Calculated properties

* ScZnAlO4 (R3m), +2% biaxial strain in the (0001) plane, other dimensions held: DFT-PBEsol (remark: without LO-TO splitting) highest Γ-point phonon frequency 671 cm^-1
* ordered Ge₀.₅Sn₀.₅O₂ (Cmmm, #65), uniaxially strained by -1.5% along [010]: rigid-ion Morse (force field) (remark: without LO-TO splitting) highest Γ-point phonon frequency 938 cm^-1
* VTi₂Ca₃O₉ (Cmcm, #63): PBE+U maximum site-projected spin moment 0.970 μ_B
* manganese(IV) oxide (MnO₂) (P4₂nm, #102): PBEsol+U electron effective mass 0.52 mₑ
* PtIrSi₂ (Pmn2₁, #31), -2.25% axial strain along [010] at fixed cross-section: DFT-PBEsol mean nearest-neighbour (NN) spacing 2.393 angstrom, minimum first-shell distance around Pt 2.388 angstrom, longest Pt–neighbour distance in the first coordination sphere 2.976 angstrom
* ordered Cd₀.₅Zn₀.₅O (P3m1, #156), (0001) biaxial strain, ε = -1%: DFT-PBE strain energy E_s 1.362 meV/atom, mean in-plane normal stress in the tension-positive convention -1.421 GPa
* germanium disulphide (GeS₂), ultrathin sheet, uniaxial ΔL/L_0 = +3% along the in-plane direction orthogonal to a shortest lattice vector: HSE06@PBE valence band maximum below the vacuum level 6.3 eV
* Cu₅Ni₂ (C2/m, #12), (001) plane strained biaxially by +3.6%, remaining dimensions unchanged: CHGNet 0.3.0 (machine-learned potential) strain energy E_s 26.98 meV/atom, mean in-plane normal stress in the tension-positive convention 9.310 GPa